Calculated properties

- BaPt2 [Fd-3m], (331) surface: DFT-PBE surface energy 0.88 J/m2
- crystal of GaSe grown at anion share 1 and a temperature of 700 °C, with cadmium doping of 10^17 per cm³: VASP (PBEsol) log10 of the holes per cm³ 16.93, log10 of the compensating charge per cm³ 15.61, supersaturation -0.157 eV
- monoclinic Ba₁₆Mn₁₆O₄₁ [No. 12]: r2SCAN+U volume 13.9 Å³/atom
- orthorhombic Ca₂Ru₂Al [No. 71]: DFT (r2SCAN) energy of formation -0.20 eV/atom